Simulation summary

According to HSE06-D3(BJ)//r2SCAN+rVV10, the etch step (*O)SiF3 + HF(g) + NH3(g) → *OH + NH3(g) + SiF4(g) (HF breaking the last Si-O back bond, with NH3 as the proton's relay; once the site has reacted with 2 HF) on a-SiO2 with 4.1 OH/nm² (initial Si site coordination: 3 F at 1.57/1.57/1.57 Å + 1 O at 1.59 Å, A_cell = 1.45 nm²) (remark: not checked against measurements; a proton is already shared or passed in the adsorbed state; a structure isn't fully relaxed; one patch of a glass that a learned potential made; one site of one small amorphous model; the surface is metastable, as it has a lower form) has an E_ads of both molecules together before reaction (negative if bound) of -1.72 eV.